Calculated properties

Formula, Symmetry, Case, Functional, Remark, a_iso(⁹¹Zr) [MHz]
baddeleyite (zirconia), -, "Cl_O–Sc_Zr, charge +1, spin 1/2, on the O site with 3 Zr at a mean 2.09 Å, about C1 symmetry, nucleus: Zr with 7 O at 2.06 to 2.26 Å, 2.26 Å from the atom with the most spin", DD-PBE0 on HSE06 geometries, this charge is never the stable one; the isotropic part is numerically unsure by about 3 MHz; the isotropic part lacks core polarization, 6.79
ordered Hf0.5Zr0.5O2, "Pc, #7", "Ta_Hf–Vac_O, polar orthorhombic phase, Hf and Zr in alternate (001) planes, charge -2, spin 1/2, on the O site with 1 Hf and 2 Zr at a mean 2.11 Å, about C1 symmetry, nucleus: Zr with 6 O at 2.16 to 2.46 Å and 1 Ta at 2.83 Å, 2.83 Å from the atom with the most spin", DD-PBE0 on HSE06 geometries, hardly checked against measurements for such a metal; the isotropic part is numerically unsure by about 3 MHz; the isotropic part lacks core polarization, 21.4